DFT results

Calculations on chemical (antisite) disorder in vanadium disilicide (VSi2) in P6222 (long-range order parameter 0.76, where 1 is ordered and 0 random, begun with parallel moments, atoms at rest, averaged over directions) with r2SCAN + Kubo-Greenwood on PBEsol geometries (remark: not checked against measurements; the host has few or slow carriers, so it may be off severalfold; this functional tends to overestimate metals' moments) yield a residual resistivity of one spin channel alone (spin parallel to the starting moments) of 440 μΩ cm and a residual resistivity of one spin channel alone (spin antiparallel to the starting moments) of 420 μΩ cm.